First-principles data

compound, symmetry, system, theory, result
Ta4FeRh, -, "(101)-oriented film, ≈8 Å thick, Fe → Co substitution at the outermost Fe sites", DFT (PBEsol), average nearest-neighbor distance 2.487 Å; height difference Δz between the highest and lowest atoms 6.251 Å; distance from a substituent to the closest unsubstituted atom of the slab 2.409 Å
CaInAs(110) slab, P4/nmm, 11.7-Å-thick slab, r2SCAN meta-GGA, average nearest-neighbor distance 2.674 Å; separation of the film's two opposite outermost atomic planes 9.248 Å; shortest nearest-neighbor distance 2.533 Å
MnPtCuAl, -, "(110)-oriented film, ≈11 Å thick, Al → In substitution at the outermost Al sites", DFT (PBEsol), average nearest-neighbor distance 2.555 Å; height difference Δz between the highest and lowest atoms 9.233 Å; distance from a substituent to the closest unsubstituted atom of the slab 2.674 Å
Ba2Mg6In, C2/m, "(100) surface, 5.3 Å film", r2SCAN meta-GGA, average nearest-neighbor distance 3.128 Å; separation of the film's two opposite outermost atomic planes 3.588 Å; shortest nearest-neighbor distance 2.917 Å
CaY2O2(101) slab, I4/mmm, 11.3-Å-thick slab, r2SCAN meta-GGA, average nearest-neighbor distance 2.472 Å; separation of the film's two opposite outermost atomic planes 9.772 Å; shortest nearest-neighbor distance 2.136 Å
Al2PSb(010) slab, Pmc2_1, 14.2-Å-thick slab, HSE06 hybrid DFT, average nearest-neighbor distance 2.451 Å; separation of the film's two opposite outermost atomic planes 12.38 Å; shortest nearest-neighbor distance 2.393 Å
RhNiP(10-10) slab, P-62m, 20.4-Å-thick slab, r2SCAN meta-GGA, average nearest-neighbor distance 2.257 Å; separation of the film's two opposite outermost atomic planes 19.05 Å; shortest nearest-neighbor distance 2.193 Å
NaAgF2(100) slab, C2/m, 13.6-Å-thick slab, HSE06 hybrid DFT, average nearest-neighbor distance 2.100 Å; separation of the film's two opposite outermost atomic planes 12.10 Å; shortest nearest-neighbor distance 2.039 Å